Simulation summary

[r2SCAN molecular dynamics] bare buckled-dimer Si(100)-p(2×2) + H (8.5 nm⁻²), recoil ejection of SiH2 from the surface, SiH2 group with 2 Si–Si bonds to the solid and its Si at 1.28 Å below the outermost atom, launched as a whole along the outward normal, 1.18 nm² surface cell, T = 0 K (remark: not checked against measurements): estimated outward kinetic energy of the ejected SiH2 after a recoil of 6.302 eV = 0.14 eV, estimated outward kinetic energy of the ejected SiH2 after a recoil of 6.649 eV = 0.61 eV, estimated outward kinetic energy of the ejected SiH2 after a recoil of 6.836 eV = 0.55 eV, estimated outward kinetic energy of the ejected SiH2 after a recoil of 7.415 eV = 1.56 eV